First-principles data

Within DFT-r2SCAN, Sr₂IrC (strontium iridium carbide) [I-42d, No. 122] is found to have a G of 26.8 GPa, a Young's modulus of elasticity of 68.4 GPa, a Poisson's ratio of 0.28, a density ρ of 5.57 g/cm³, a B of 40.0 GPa and an A_U of 9.2.
GeSb₂Sr₂ [P2₁/c, No. 14] was studied in r2SCAN+rVV10, where its G equals 23.1 GPa, its Young's modulus of elasticity equals 57.3 GPa, its Poisson's ratio equals 0.24, its density ρ equals 5.07 g/cm³, its B equals 36.2 GPa and its A_U equals 0.47.
Within DFT-r2SCAN, Ca₂Pt₃InSi₄ (calcium platinum indium silicide) [P-4m2, No. 115] is found to have a G of 39.7 GPa, a Young's modulus of elasticity of 107 GPa, a Poisson's ratio of 0.35, a density ρ of 8.12 g/cm³, a B of 121 GPa and an A_U of 0.21.
lacunar spinel AlMo₄S₈ [F-43m, No. 216] was studied in DFT-r2SCAN, where its G equals 54.6 GPa, its Young's modulus of elasticity equals 138 GPa, its Poisson's ratio equals 0.27, its density ρ equals 4.73 g/cm³, its B equals 98.3 GPa and its A_U equals 0.09.
Within DFT-r2SCAN, intermetallic NdCuAl₃ [I4mm, No. 107] is found to have a G of 58.7 GPa, a Young's modulus of elasticity of 145 GPa, a Poisson's ratio of 0.23, a density ρ of 5.08 g/cm³, a B of 90.7 GPa and an A_U of 0.35.
O₅PSb [P2₁2₁2₁, No. 19] was studied in DFT-r2SCAN, where its G equals 59.5 GPa, its Young's modulus of elasticity equals 144 GPa, its Poisson's ratio equals 0.21, its density ρ equals 4.15 g/cm³, its B equals 76.4 GPa and its A_U equals 1.8.
CuMn₅Se₈ (copper manganese selenide) [F-43m, No. 216] was studied in DFT-r2SCAN, where its G equals 19.4 GPa, its Young's modulus of elasticity equals 53.2 GPa, its Poisson's ratio equals 0.37, its density ρ equals 5.38 g/cm³, its B equals 68.5 GPa and its A_U equals 1.3.
Within r2SCAN+rVV10, Al₂Bi₂Cl₈Cu₂S₃ [P6₃/m, No. 176] is found to have a G of 12.7 GPa, a Young's modulus of elasticity of 33.0 GPa, a Poisson's ratio of 0.30, a density ρ of 3.86 g/cm³, a B of 23.8 GPa and an A_U of 1.5.